Simulation summary

At the DFT (r2SCAN) level, Ca2Pd4GaGe3 (space group No. 115) shows a number of 4d electrons per palladium atom in filled states of 9.3, an occupied Pd 4d band center relative to the Fermi level of -3.67 eV, a number of 4s electrons per gallium atom in filled states of 1.3, an occupied Ga 4s band center relative to the Fermi level of -6.46 eV, a number of 4p electrons per gallium atom in filled states of 2.3 and an occupied Ga 4p band center relative to the Fermi level of -3.14 eV.